Q: What does r²SCAN give for In5LiO8(100) surface (F-43m) (remark: may be polar)?
A: The γ_surf is 0.98 J m⁻².

Task: estimate the r²SCAN result for PtSc2(010) surface (Pnma).
Answer: γ_surf 1.47 J m⁻²

Task: estimate the r²SCAN result for Ni4Ti3Zn(01-15) surface (R-3m).
Answer: γ_surf 2.03 J m⁻²

Q: What does r²SCAN give for T2-phase B2GeNb5(103) surface?
A: The γ_surf is 2.75 J m⁻².

Task: estimate the r²SCAN result for FeMn7(110) surface (Im-3m).
Answer: γ_surf 1.68 J m⁻²

Q: What does r2SCAN+rVV10 give for GeTe2(101) surface (I-42d) (remark: may be polar)?
A: The γ_surf is 0.48 J m⁻².

Q: What does r²SCAN give for Al3Os(100) surface (P42/mnm)?
A: The γ_surf is 1.90 J m⁻².

Q: What does r²SCAN give for BrKO4(121) surface (I41/a)?
A: The γ_surf is 0.40 J m⁻².

Task: estimate the r²SCAN result for Ba2LaO3(010) surface (Immm).
Answer: γ_surf 0.43 J m⁻²

Task: estimate the r²SCAN result for Ag3CaGa2(131) surface (Cmmm).
Answer: γ_surf 0.89 J m⁻²

Q: What does r2SCAN+rVV10 give for the (10-12) surface of Hf5Sn3 (P63/mcm)?
A: The γ_surf is 1.85 J m⁻².

Q: What does r²SCAN give for Cd12Nd(321) surface (I4/mmm)?
A: The γ_surf is 0.74 J m⁻².

Task: estimate the r²SCAN result for Ru3Ti5(104) surface (P4/mmm).
Answer: γ_surf 2.50 J m⁻²

Q: What does r2SCAN+rVV10 give for BeCu2GeTe4(114) surface (I-4) (remark: may be polar)?
A: The γ_surf is 0.61 J m⁻².

Q: What does r²SCAN give for the (100) surface of Y4C5 (Pbam)?
A: The γ_surf is 1.39 J m⁻².

Task: estimate the r²SCAN result for BV2(310) surface (I4/m).
Answer: γ_surf 3.76 J m⁻²